1. lithium technetium chloride (Li2TcCl6) (C2/m): DFT (r2SCAN) net Bader charge of chlorine -0.59 e